Simulation summary

Calculations on orthorhombic AgGa6Sn in Amm2 with PBEsol yield a mass per unit volume of 7.139 g/cm³, a ⟨d_NN⟩ of 2.871 angstrom, an a of 8.052 angstrom, a unit-cell parameter b of 6.077 angstrom and a cell length c of 18.39 angstrom.

With RS-DDH, we obtain for ferroelectric lithium tantalate in R3c a calculated energy gap of 5.53 eV. When it is measured, the band gap is 4.7 eV.

With r2SCAN, we obtain for tetragonal Au3TaTe4 in P-42m (-1% (001) biaxial strain) a calculated energy gap of 0.00 eV.

With r2SCAN, we obtain for V5CoPb2 in P-4m2 an E_f of 0.25 eV/atom.

Calculations on rhombohedral Ce2Zn17 in R-3m with LDA yield a magnetic moment of 0.07 μ_B/atom.

Calculations on Ga5Al3Se5S3 in P3m1 (at 3 GPa) with HSE06+D3(BJ) yield a calculated energy gap of 1.42 eV.

With mBJ, we obtain for orthorhombic Sn3GeO8 in Pmmm (-1% (010) biaxial strain) a calculated energy gap of 2.69 eV.

With PBEsol, we obtain for Cu2CoCrO4 in P-3m1 (spins up-up-down) a calculated energy gap of 0.44 eV.

Calculations on β-indium monoselenide (under biaxial strain of +2% in the (0001) plane, other dimensions fixed) with r2SCAN+D3(BJ) yield an E_strain of 6.391 meV/atom and a mean in-plane normal stress in the tension-positive convention of 1.700 GPa.

Calculations on triclinic C46H26Br6N8O12 in P-1 (P = 1.5 GPa) with rVV10 yield a longest center-to-vertex distance in the C coordination polyhedron of 1.555 angstrom and a volume change of -7.857 %.

Calculations on cubic TiIrCoCu in F-43m with MS-PBEl (remark: doubtful) yield a degree of spin polarisation around E_F of -73.90 %.

Calculations on tetragonal Ru6CoNi3 in P4mm with r2SCAN (remark: doubtful) yield a magnetic moment of 0.46 μ_B/atom.

With WC, we obtain for tetragonal Ca5Au4Mg in P4/mmm a D(E) averaged from about 0.2 eV below to about 0.2 eV above E_F of 0.685 states/eV per atom.

With SOGGA, we obtain for HfReIr2Co2Al2 in P-4m2 (remark: doubtful: it includes the strain energy of another functional's geometry) an E_f of -0.45 eV/atom.

Calculations on tetragonal BeHg4Se5 in I-4 (-1.6% (100) biaxial strain) with r2SCAN yield a cell length c of 5.898 angstrom, a mass per unit volume of 7.642 g/cm³, a ⟨d_NN⟩ of 2.450 angstrom, a minimum first-shell coordination distance d_min of Be of 2.243 angstrom, a longest center-to-vertex distance in the Be coordination polyhedron of 2.250 angstrom and an out-of-plane strain normal to (100) of 2.030 %.

With HSE06, we obtain for tetragonal Ba2PtO2F2 in I4/mmm (remark: doubtful) a calculated min. direct gap of 2.210 eV.